RPBE//rev-vdW-DF2 run on the reaction NiCp(NO)* + H* → Ni(NO)* + CpH* on Si-terminated NiSi2(111) precovered with 7.8 H per nm², 1.15 nm² cell (remark: the surface itself rearranges; the layer rearranges into a higher form than its reference, and a lower one may exist; the clean surface was searched harder than the layer; DFT didn't follow the whole path; it binds differently on the clean surface) finished: transition-state energy relative to that on the clean surface, both referenced to the gas phase = 1.20 eV
RPBE//rev-vdW-DF2 run on reaction CoCp(CO)2* → Co(cyclo[CCHCHCHCH])(CO)2* + H* on Co/Si-terminated CoSi(100) precovered with 14.1 Si per nm², A = 1.56 nm² (remark: the barrier may be too high, as the path starts above the reactants' lowest state; the surface itself rearranges; it binds differently on the clean surface) finished: transition-state energy relative to that on the clean surface, both referenced to the gas phase = 1.79 eV
rev-vdW-DF2 run on SiH3SiH2SiH2–H bond-breaking step Si3H8* → SiH3SiH2SiH2* + H* on Si-terminated t-MoSi2(112) with 2.4 (CH3)3CN nm⁻² preadsorbed, A = 1.65 nm² (remark: this method missed its lab check on clean surfaces' barriers; the clean surface's cell may differ in width) finished: transition-state energy relative to that on the clean surface, both referenced to the gas phase = 0.75 eV
optB88-vdW//rev-vdW-DF2 run on reaction Ir(C2H4)2(acac)* → Ir(C2H4)2* + acac* on Ir(111) precovered with 7.4 Si per nm², 1.61 nm² cell, acac: acetylacetonate (remark: the same calculation in rev-vdW-DF2 missed its lab check on clean surfaces' barriers; the clean surface's value is doubtful) finished: transition-state energy relative to that on the clean surface, both referenced to the gas phase = -0.87 eV
optB88-vdW//rev-vdW-DF2 run on Al(CH3)2Cl* dissociation to Al(CH3)2* + Cl* over I-precovered (6.8 nm⁻²), Al-terminated θ-CuAl2(001), A = 1.46 nm² (remark: the same calculation in rev-vdW-DF2 missed its lab check on clean surfaces' barriers; the saddle has no imaginary mode on a rigid slab; the surface itself rearranges; it binds differently on the clean surface) finished: transition-state energy relative to that on the clean surface, both referenced to the gas phase = 0.98 eV
optB88-vdW//rev-vdW-DF2 run on the reaction Rh(acac)(cod)* → Rh(CH3C(O)CHC(CH2)O)(cod)* + H* on Rh(211) precovered with 5.6 CH3 per nm², 1.78 nm² cell, acac: acetylacetonate, cod: 1,5-cyclooctadiene (remark: the same calculation in rev-vdW-DF2 missed its lab check on clean surfaces' barriers; the clean surface was searched harder than the layer; it binds differently on the clean surface) finished: transition-state energy relative to that on the clean surface, both referenced to the gas phase = 2.80 eV
rev-vdW-DF2 run on surface reaction IrCl(CO)3* → Ir(CO)3* + Cl* over IrSi(011), Si-terminated, axes b < a < c, with a preadsorbed Ir density of 19.1 per nm², A = 1.57 nm² (remark: this method missed its lab check on clean surfaces' barriers; the clean surface's value is doubtful; it binds differently on the clean surface) finished: transition-state energy relative to that on the clean surface, both referenced to the gas phase = -0.79 eV
RPBE//rev-vdW-DF2 run on the reaction Si2Cl6* → SiCl2SiCl3* + Cl* on Si-terminated C54-TiSi2(111) precovered with 1.7 C6H6 per nm², 1.82 nm² cell (remark: the clean surface's cell may differ in width; it binds differently on the clean surface) finished: transition-state energy relative to that on the clean surface, both referenced to the gas phase = 0.00 eV
optB88-vdW//rev-vdW-DF2 run on Al(C2H5)3* → Al(C2H5)2* + C2H5* on I-precovered, Al-terminated Al3Ta(110) (5.0 I/nm²), A = 1.4 nm² (remark: the same calculation in rev-vdW-DF2 missed its lab check on clean surfaces' barriers; the saddle has no imaginary mode on a rigid slab; it binds differently on the clean surface; the clean surface's value is doubtful) finished: transition-state energy relative to that on the clean surface, both referenced to the gas phase = 0.59 eV
rev-vdW-DF2 run on reaction Ru(PhEt)(chd)* → Ru(chd)* + PhEt* on Ru(10-15) precovered with 11.8 H per nm², 1.69 nm² cell, PhEt: ethylbenzene, chd: 1,3-cyclohexadiene (remark: this method missed its lab check on clean surfaces' barriers; the barrier may be too high, as the path starts above the reactants' lowest state; the clean surface's value is doubtful) finished: transition-state energy relative to that on the clean surface, both referenced to the gas phase = 2.04 eV
rev-vdW-DF2 run on reaction CO* → C* + O* on Al-terminated RuAl(100) precovered with 11.2 CO per nm², A = 1.07 nm² (remark: this method missed its lab check on clean surfaces' barriers; the surface itself rearranges; it binds differently on the clean surface) finished: transition-state energy relative to that on the clean surface, both referenced to the gas phase = 2.12 eV
rev-vdW-DF2 run on the reaction Si2H6* → SiH3SiH2* + H* on Si-terminated tetragonal WSi2(112) precovered with 16.9 F per nm², 1.24 nm² cell (remark: this method missed its lab check on clean surfaces' barriers; the layer has a lower arrangement that the search missed; the surface itself rearranges; counts from the reactant's rearranged layer; the top may be too high, as its layer is in a higher form than the reactant's; may include a further rebuilding of the surface; it binds differently on the clean surface) finished: transition-state energy relative to that on the clean surface, both referenced to the gas phase = 1.37 eV
optB88-vdW//rev-vdW-DF2 run on the reaction Si2H6* → 2 SiH3* on Ni-terminated δ-Ni2Si(100) (axes b < a < c) precovered with 2.9 CH2CHCH2 per nm², 1.05 nm² cell (remark: the same calculation in rev-vdW-DF2 missed its lab check on clean surfaces' barriers; the layer rearranges into a higher form than its reference, and a lower one may exist; the clean surface was searched harder than the layer; only an estimate, as no saddle converged) finished: transition-state energy relative to that on the clean surface, both referenced to the gas phase = 1.25 eV
optB88-vdW//rev-vdW-DF2 run on the reaction SiH4* + Cl* → SiH3* + HCl* on Si-terminated NbSi2(10-12) precovered with 9.1 Cl per nm², 1.53 nm² cell (remark: the same calculation in rev-vdW-DF2 missed its lab check on clean surfaces' barriers; the layer has a lower arrangement that the search missed; the barrier may be too high, as the path starts above the reactants' lowest state; the surface itself rearranges; the layer rearranges into a higher form than its reference, and a lower one may exist; the search may have missed a lower arrangement of the layer; may include a further rebuilding of the surface; it binds differently on the clean surface; the clean surface's value is doubtful) finished: transition-state energy relative to that on the clean surface, both referenced to the gas phase = 2.25 eV
RPBE//rev-vdW-DF2 run on the reaction MoCl5* → MoCl4* + Cl* on Mo(321) precovered with 5.4 Si per nm², 1.11 nm² cell (remark: the clean surface was searched harder than the layer; the clean surface's value is doubtful) finished: transition-state energy relative to that on the clean surface, both referenced to the gas phase = 2.45 eV
rev-vdW-DF2 run on reaction Al(CH3)2Cl* → Al(CH3)Cl* + CH3* on Al/Sc-terminated Al3Sc(111) precovered with 2.5 (MeCp) per nm², A = 2.03 nm² (remark: this method missed its lab check on clean surfaces' barriers; the surface itself rearranges; the layer rearranges into a higher form than its reference, and a lower one may exist; may include a further rebuilding of the surface; the clean surface's cell may differ in width) finished: transition-state energy relative to that on the clean surface, both referenced to the gas phase = 0.65 eV
RPBE//rev-vdW-DF2 run on dissociation of adsorbed SiHCl3 into adsorbed SiHCl2 and Cl on Ni/Si-terminated NiSi(111) with 7.8 preadsorbed Ni atoms per nm², A = 1.16 nm² (remark: the clean surface was searched harder than the layer; only an estimate, as no saddle converged; it binds differently on the clean surface) finished: transition-state energy relative to that on the clean surface, both referenced to the gas phase = -1.48 eV
optB88-vdW//rev-vdW-DF2 run on MoOCl4* ⟶ MoOCl3* + Cl* on a 7.4 nm⁻² Cl-precovered, Si-terminated Mo3Si(110) surface, A = 1.35 nm² (remark: the same calculation in rev-vdW-DF2 missed its lab check on clean surfaces' barriers; the layer rearranges into a higher form than its reference, and a lower one may exist; only an estimate, as no saddle converged; it binds differently on the clean surface) finished: transition-state energy relative to that on the clean surface, both referenced to the gas phase = 3.65 eV
RPBE//rev-vdW-DF2 run on reaction Ru(CO)4* → Ru(CO)3* + CO* on Ru/Si-terminated CsCl-type RuSi(110) precovered with 16.5 Ru per nm², A = 0.97 nm² (remark: the program warned about an electronic state; the clean surface's value is doubtful; the top lies below the separated reactants or products) finished: transition-state energy relative to that on the clean surface, both referenced to the gas phase = -1.79 eV
r²SCAN+rVV10//rev-vdW-DF2 run on reaction Si3H8* → SiH3SiH2SiH2* + H* on Si-terminated PtSi(011) (axes b < a < c) precovered with 4.4 PF3 per nm², A = 1.58 nm² (remark: the same calculation in rev-vdW-DF2 missed its lab check on clean surfaces' barriers; the layer has a lower arrangement that the search missed; the search may have missed a lower arrangement of the layer; the clean surface was searched harder than the layer; the saddle is mainly another motion than the bond's breaking; it binds differently on the clean surface) finished: transition-state energy relative to that on the clean surface, both referenced to the gas phase = 0.23 eV
optB88-vdW//rev-vdW-DF2 run on Co(CH2CHCH2)(CO)3* → Co(CH2CHCH2)(CO)2* + CO* on H-precovered, Si-terminated CoSi2(111) (8.1 H/nm²), A = 1.49 nm² (remark: the same calculation in rev-vdW-DF2 missed its lab check on clean surfaces' barriers; the layer has a lower arrangement that the search missed; it binds differently on the clean surface) finished: transition-state energy relative to that on the clean surface, both referenced to the gas phase = -1.05 eV
rev-vdW-DF2 run on Ti(CH3)Cl3* + H* → Ti(CH3)Cl2* + HCl* at the Al-terminated (110) facet of Al3Ti with 17.1 H per nm² already preadsorbed, A = 1.4 nm² (remark: this method missed its lab check on clean surfaces' barriers; the barrier may be too high, as the path starts above the reactants' lowest state; the surface itself rearranges; the layer rearranges into a higher form than its reference, and a lower one may exist; the search may have missed a lower arrangement of the layer; a lower path, on which other bonds change too, may exist; it binds differently on the clean surface) finished: transition-state energy relative to that on the clean surface, both referenced to the gas phase = 1.74 eV